AuSr₂Sb (Fm-3m) | r2SCAN+rVV10 and r2SCAN | centre of the most intense infrared absorption band 117 cm-1 | highest infrared intensity among the vibrational modes 986 km/mol | total integrated IR intensity 993 km/mol | largest ωLO among the polar modes 145 cm-1